Calculated properties

| crystal | space group | functional | remark | result |
|---|---|---|---|---|
| monoclinic In$_{3}$As$_{2}$Sb | No. 8 | SevenNet-l3i5 (machine-learned potential) | - | V/N 32 Å^3/atom |
| In2NP | P3m1 | r²SCAN | doubtful: it includes the strain energy of another functional's geometry | ΔH$_{f}$ -0.1 eV per atom |